optB88-vdW on rev-vdW-DF2 geometries gives an ordered monolayer of the sulfonic acid C12H26O3S (R-SO3H → RSO3* + ½ H2, R = dodecyl) on pristine W(110) (remark: not checked against measurements; a small difference, which magnifies errors) an energy change per molecule added on taking the packing density from 3.54 to 4.04 per nm² (negative if energy is released) of -4.4 eV and an energy change per molecule added on taking the packing density from 4.04 to 4.72 per nm² (negative if energy is released) of -4.5 eV.
rev-vdW-DF2 gives Al(CH₃CH(CH₂)CH₃)2Cl* → Al(CH₃CH(CH₂)CH₃)2* + Cl* on the Al-terminated RuAl(100) surface an Al-Cl bond length in the transition state (breaking bond) of 3.80 Å, an imaginary frequency of the transition state (magnitude, rigid slab) of 15 cm-1, a net adsorbate charge at the transition state from Bader analysis of -0.58 e and a zero-point vibrational energy correction to the forward reaction barrier of -0.02 eV.
ωB97X-D3(BJ) gives the transition state of the gas-phase silylation Ti(N(CH3)2)3Cp + SiH4 → Ti(N(CH3)2)2(SiH3)Cp + HN(CH3)2 (reaction path with spin multiplicity 1) a distance between the Ti and N atoms of the bond being broken of 2.13 Å, a MBO of the breaking Ti–N bond of 0.59, a distance between the H and Si atoms of the bond being broken of 2.00 Å, a MBO of the breaking H–Si bond of 0.64, a distance between the Ti and Si atoms of the bond being made of 3.76 Å and a MBO(Ti···Si) for the bond being formed of 0.11.
DFT-r2SCAN predicts that Ti at the Ir(111)/β-Si₃N₄(0001) coincidence interface (minimum-energy site, areal solute density 1/1.60 nm⁻², commensurate 25:3 surface cells, θ = 30°, ε(Si₃N₄) = 3.2%, 3.2%) (remark: an idealized interface, with no sites tried inside the Si3N4) has a d_min(Ti-N) at the Ti solute of 1.93 Å, a d_min(Ti-Ir) at the Ti solute of 2.54 Å, a q_Bader of the Ti solute of 1.73 e, a Hirshfeld magnetic moment on the Ti solute atom of 0.00 Bohr magnetons and a volume of the Voronoi polyhedron around the Ti solute of 14.2 Å3.
r2SCAN+rVV10 predicts that the etch step (*Ge)2(*GeF)SiF + HF(g) → (*Ge)(*GeF)SiF2 + *GeH (HF breaking the Si-Ge back bond) on F/Si₀.₅Ge₀.₅(100)-(2×1) at a coverage of one F on each dimer atom (Si site with initial bond lengths Si-F 1.59 Å and Si-Ge 2.38, 2.38, 2.46 Å, breaking the 2.38 Å bond, 1.22 nm² cell) (remark: one random arrangement of the alloy) has a zero-point vibrational energy (ZPVE) correction to the barrier height from the adsorbed state of -0.10 eV, a ΔZPE (separated reactants → TS) of -0.02 eV, a zero-point vibrational energy (ZPVE) correction to the pre-reaction adsorption energy of 0.07 eV and a ZPE correction to the reaction energy (separated reactants → product) of 0.01 eV.
DFT-HSE06 predicts that F migration by the vacancy mechanism in theta-Al2O3 (C2/m) (path: the lowest for long-range travel along one line, on O's site, paired with a vacancy of O, charge +1) (remark: not checked against measurements) has a lowest principal value of the elastic dipole difference, saddle point minus orientation-averaged ground state (positive = expansive) of -1.3 eV, an intermediate principal value of the saddle-point elastic dipole tensor relative to the orientation-averaged ground state (positive = expansive) of 4.6 eV and a largest principal value of the saddle-point elastic dipole tensor relative to the orientationally averaged ground-state dipole tensor (positive for lattice expansion) of 9.7 eV.
binary-encounter-Bethe (BEB) theory on Hartree-Fock orbitals with an ωB97M-V threshold gives gaseous SiH3 (name: silyl radical) (remark: not checked against measurements) a total electron-impact ionization cross section Q_ion(70 eV) of 4.79 Å², a total electron-impact ionization cross section Q_ion(100 eV) of 4.38 Å², a total electron-impact ionization cross section Q_ion(200 eV) of 3.18 Å², a total electron-impact ionization cross section Q_ion(500 eV) of 1.74 Å² and a total electron-impact ionization cross section Q_ion(1000 eV) of 1.02 Å².
DFT-r2SCAN predicts that a H interstitial defect (Hᵢ) in hexagonal La₂O₃ (spin magnetic moments of 1 and 0 μB in charge states 0 and -1, respectively, metastable in charge state 0) (remark: one charge is never the lowest (negative U); from an extrapolated curve; such values missed their lab check) has a lattice relaxation energy in charge state 0, starting from the relaxed structure of charge state -1 of 1.01 eV and a mean number of phonons emitted (Huang–Rhys factor) on relaxing in charge state 0 from the charge -1 geometry of 33.
r2SCAN molecular dynamics gives the silicon recoil atom in Si (#227) (E_PKA = 17.2 eV, one run, T = 0 K, 144 atoms, CN = 4 (Si), initial velocity along [1 0.31 -0.38], 56° off the PKA→bonded neighbor vector, impact parameter b = 0.2 Å to Si 4.5 Å ahead) a PKA displacement magnitude Δr(t = 38.88 fs) of 3.03 Å, a PKA displacement magnitude Δr(t = 55.01 fs) of 3.14 Å and a PKA displacement magnitude Δr(t = 84.07 fs) of 3.30 Å.
DFT-r2SCAN predicts that an O atom (neighbours Ga at 1.91 Å (which has 4 O), Zn at 2.00 Å (3 O), In at 2.13 Å (5 O); 2.35 Å from the defect) at an O vacancy holding one H (charge -1; as H on metal; the missing O was bonded to 1 In, 1 Ga and 2 Zn; nearest metals Zn at 1.6 Å, In at 2.0 Å, In at 2.2 Å, Zn at 2.3 Å and Ga at 3.0 Å) in amorphous In-Ga-Zn oxide (In:Ga:Zn = 4:2:3) (remark: not checked against measurements; a learned potential made the glass; it may ionize in a larger cell; metals trap two of the electrons, and in HSE06 such forms are almost never as stable as charge +1; without the cell's charged background, about 0.2 eV higher per unit of positive charge; with the core hole its sign may differ) has a ΔEB(O 1s, initial state) with respect to the pristine-film O average of -0.11 eV and a defect-induced initial-state shift in the O 1s binding energy of the same atom of -0.95 eV.
DFT-PBEsol gives Pb₃La₅P (#193) (DFT-r2SCAN optimised crystal structure) (remark: its Fermi surface is small, so slight doping could change this greatly) a resistivity–mean free path product for transport along a, constant-λ approximation of 197 ×10⁻¹⁶ Ω m², a ρ₀λ product along c (constant mean free path approximation) of 112 ×10⁻¹⁶ Ω m² and a ratio λ/⟨σ⟩ of mean free path to direction-averaged conductivity (constant λ) of 157 ×10⁻¹⁶ Ω m².
HSE06 ΔSCF on r2SCAN+rVV10 geometries gives an N atom (bonded to 2 C and Hf, and to Mg of the surface; N-C 1.46 Å, N-Hf 2.07 Å, N-surface Mg 2.42 Å) of intact adsorbed Hf(NMe2)4 on clean MgO(100) surface (surface concentration Γ = 0.71 nm⁻²) (remark: not checked against measurements) a core-level shift (CLS) of N 1s referenced to the N atom with 2 C and one Hf as nearest neighbors in an isolated Hf(NMe2)4 molecule of -0.18 eV.